Simulation summary

Compound & Space group & Method & Result \\
\hline
RuCoAl2 & P4/mmm & revPBE & V/N 12.8 Å³/atom \\
Mg₄AsCl₅ & P6̄2m & PBEsol & enthalpy of formation -1.47 eV/atom \\